Computed values

Calculations on the elementary step CH₃CH₂OH* → CH₃CH₂O* + H* on C₆H₆-covered Mo(110) with 1.7 preadsorbed C₆H₆ per nm² (lateral cell area: 1.75 nm²) with rev-vdW-DF2 (remark: this method missed its lab check on clean surfaces' barriers; any barrier to entering the layer is left out) yield an energy of the transition state relative to the gas-phase reactant of -0.63 eV. Calculations on Ru(chd)(CO)₃* → Ru(cyclo[CH₂CHCHCHCHCH])(CO)₃* + H* on Ru(101̄5) with 5.9 NH nm⁻² preadsorbed (1.69 nm² cell, chd: 1,3-cyclohexadiene) with r²SCAN+rVV10//rev-vdW-DF2 (remark: the same calculation in rev-vdW-DF2 missed its lab check on clean surfaces' barriers; the layer rearranges into a higher form than its reference, and a lower one may exist; the search may have missed a lower arrangement of the layer; DFT didn't follow the whole path) yield an energy of the transition state relative to the gas-phase reactant of -1.80 eV.